| crystal | symmetry | method | unscreened plasma frequency [eV] | rms electron group velocity at EF [×10⁵ m/s] | bulk resistivity × electron mean free path [×10⁻¹⁶ Ω m²] | plasma frequency along the direction where it is lowest [eV] | plasma frequency along the direction where it is highest [eV] | product of bulk resistivity and mean free path (ρ0λ) along the optimal axis [×10⁻¹⁶ Ω m²] |
|---|---|---|---|---|---|---|---|---|
| Ca3Au8Sb3 | C2/m | DFT-r2SCAN | 3.44 | 5.97 | 26.0 | 2.59 | 4.07 | 18.1 |